TaVN2 (space group P-6); PET-MAD-S 1.6 (machine-learned potential); shear modulus (Hill average) 193.2 GPa; Young's modulus (Hill average) 479.3 GPa; elastic constant C11 558.1 GPa; elastic constant C12 227.5 GPa; elastic constant C13 129.5 GPa; elastic constant C33 684.3 GPa